Computed values

ordered FeS0.5Te0.5, 2D slab, +4.8% uniaxial strain in its plane, at right angles to a shortest lattice vector, other dimensions held | DFT-PBEsol (remark: doubtful) | energy relative to the unstrained cell 5.629 meV/atom | uniaxial stress, positive in tension 1.477 N/m
monoclinic Pb4S2SeTe (No. 10), -1.5% biaxial strain in the (001) plane | PET-MAD-S 1.6 (machine-learned potential) | energy relative to the unstrained cell 2.575 meV/atom | mean in-plane stress, positive in tension -0.930 GPa